First-principles data

DFT-HSE06 gives the (100) surface plane of tetragonal CaScPt2Al intermetallic (space group I-4m2, #119) (6.2 Å film) (remark: doubtful: it includes the strain energy of another functional's geometry) a specific surface energy of 1.2 J/m².